According to r²SCAN+rVV10 on rescaled r²SCAN geometries, Br interstitial migration in orthorhombic RhSi (No. 62) (at rest Br takes a site of Si and pushes that atom out) (remark: not checked against measurements; the lowest interstitial has a host atom off its site, which may take a high barrier to reach; the small cell strains the interstitial, raising its energy; the small cell strains the saddle, raising its energy; a lower path may have been missed) has an E<sub>m</sub> along [010] (no ZPE) of 2.22 eV and an energy barrier for [010] diffusion with zero-point vibrational energy from r2SCAN of 2.21 eV.